{"formula": "Li3Hf9N11", "sg": "P2/m", "xc": "DFT-r2SCAN", "remark": "metallic, and in good metals electrons carry most of the heat", "Debye sound velocity [km s⁻¹]": 4.16, "maximum sound velocity over all directions [km s⁻¹]": 6.49, "minimum sound velocity over all directions [km s⁻¹]": 3.62, "longitudinal acoustic impedance of the polycrystalline aggregate [MRayl]": 71.1, "amorphous limit of the lattice thermal conductivity at room temperature from the Cahill model [W/(m·K)]": 1.27}
{"formula": "Ti6C5Sb", "sg": "R3m", "xc": "DFT-r2SCAN", "remark": "metallic, and in good metals electrons carry most of the heat", "Debye sound velocity [km s⁻¹]": 5.51, "maximum sound velocity over all directions [km s⁻¹]": 8.68, "minimum sound velocity over all directions [km s⁻¹]": 4.65, "longitudinal acoustic impedance of the polycrystalline aggregate [MRayl]": 46.6, "amorphous limit of the lattice thermal conductivity at room temperature from the Cahill model [W/(m·K)]": 1.46}